1. Po2Te (space group P4/mmm, no. 123): r²SCAN shear elastic modulus 8 GPa, E-modulus 22 GPa
2. hexagonal Bi2Ge2Te5 (space group P-3m1): r²SCAN+rVV10 mass density 7.14 g/cm3, ΔE vs. competing phases 35 meV atom⁻¹, cohesive energy 3.01 eV per atom [measured: density = 7.17 g/cm³ (trigonal, 293 K, from X-ray cell)]
3. Al2NaGeAs (space group P3m1, no. 156): r²SCAN+rVV10 bulk modulus B_0 46 GPa
4. CaAg4Al8Si (space group P4mm), (112) surface: r²SCAN E_surf 1.09 J/m²
5. rutile-type rhodium dioxide: GGA-PBEsol shear elastic modulus 101 GPa, E-modulus 269 GPa
6. Zr3B4S (space group P63/mmc): GGA-PBEsol phonon-limited electrical resistivity at 300 K in the lowest-resistivity direction 7.82 μΩ·cm, ratio of the resistivity along the least conductive direction to that along the most conductive 1.84, phonon contribution to the electrical resistivity at 77 K (Ziman formula) 0.56 μΩ·cm, temperature coefficient of resistivity (TCR) due to electron-phonon scattering at 300 K 0.471 % per K, electron mean free time in the Drude model at 300 K 44.5 fs, plasma frequency (PBEsol) 3.45 eV
7. Sb2S5 (space group P21/c): r²SCAN+rVV10 computed energy gap 1.25 eV
8. TaTiBaTlO6 (space group R3m, no. 160): r²SCANh high-frequency dielectric constant 5.42, lowest zone-centre optical mode frequency 93 cm⁻¹, highest phonon frequency at Γ with the non-analytical term correction 841 cm⁻¹
9. CoZn3S4 (space group P-43m, no. 215), temperature: 300: r²SCAN (remark: without scattering by spins) largest eigenvalue of κ_lat (r2SCAN, phonon BTE, T = 300 K) 38.06 W m⁻¹ K⁻¹, isotope-pure κ_ph at T = 300 K, averaged over directions (BTE, r2SCAN) 42.06 W m⁻¹ K⁻¹, BTE-calculated LTC along the a axis at 300 K using r2SCAN 38.06 W m⁻¹ K⁻¹, b-axis lattice thermal conductivity at 300 K from the Boltzmann transport equation with r2SCAN 38.06 W m⁻¹ K⁻¹, phonon thermal conductivity along the c axis at 300 K from r2SCAN Boltzmann transport calculations 38.06 W m⁻¹ K⁻¹
10. Zr9O2N4 (space group P-3c1): r²SCAN magnetization M 0.00 μB per atom
11. Ga2Mn2S5 (space group P-3m1, no. 164): r²SCAN+rVV10 formation energy per atom -0.94 eV per atom
12. Be2Si2AsP3 (space group C2, no. 5): HSE magnetization M 0.00 μB per atom
13. Y3ScO6 (space group Ia-3): HSE cell volume per atom 14.1 Å^3/atom
14. 2H-barium nickelate: r²SCAN+U formation energy per atom -1.88 eV per atom
15. AlSbSe (space group Pm, no. 6): DD-r²SCANH with spin-orbit coupling difference between the lowest direct and fundamental band gaps (E_dir − E_g) in DD-r2SCANH 0.68 eV
16. ZnCu2Y (space group P6_3/mmc, no. 194), spin-orbit: if heavy: r²SCAN lowest principal value of ρ_e-ph at 300 K from r2SCAN with any correction for spin-orbit interaction 19.73 μΩ·cm, resistivity along the most resistive direction divided by that along the least resistive (r²SCAN, any spin-orbit correction included) 2.12, phonon contribution to the resistivity at 77 K from Ziman's formula with the r2SCAN functional and any spin-orbit coupling (SOC) correction 4.47 μΩ·cm, r2SCAN phonon-limited temperature coefficient of resistivity α at 300 K with any correction for spin-orbit coupling 0.351 % per K, r2SCAN Drude scattering time τ of electrons at 300 K, including any SOC correction 6.6 fs, plasma frequency (r2SCAN, with any SOC correction) 5.58 eV